| Crystal | Space group | Case | Method | ¹⁷O hyperfine coupling (A$_{xx}$ + A$_{yy}$ + A$_{zz}$)/3 [MHz] | ¹⁷O axial hyperfine parameter b with A∥ = a + 2b [MHz] | ¹⁷O NQCC [MHz] | Site spin magnetisation (Voronoi-cell integration) [electrons] |
|---|---|---|---|---|---|---|---|
| α-quartz silica | P3$_{2}$21 | nearest-neighbor Zr$_\text{Si}$–v$_\text{O}$ pair, charge -1, spin 1/2, about C1 symmetry, nucleus: O with 2 Si at 1.60 to 1.62 Å, 3.63 Å from the atom with the most spin | PBEsol on HSE06 geometries | -9.70 | -0.67 | -5.11 | 0.026 |